{"compound": "LaCu4Ga", "space_group": "F-43m", "method": "DFT (r2SCAN)", "energy above hull (E_hull) [meV/atom]": 83, "atomization energy per atom [eV atom⁻¹]": 3.92, "volumetric mass density [g/cm3]": 8.13}